First-principles data

Q: What does rev-vdW-DF2 give for loss of CH3 from adsorbed Ta(CH3)3Cl2, giving Ta(CH3)2Cl2* and CH3*, on Al-terminated Al3Ta(110) already carrying 5.0 C2H5 per nm² (lateral cell area: 1.4 nm²) (remark: the barrier may be too high, as the path starts above the reactants' lowest state; a lower path may have been missed; DFT didn't follow the whole path)?
A: The breaking Ta-C bond distance at the TS is 3.31 angstrom, the absolute value of the transition-state imaginary frequency, frozen slab is 13 cm⁻¹, the net Bader charge on the adsorbate in the activated complex is -0.38 e and the ZPE difference between transition state and initial state is -0.02 eV.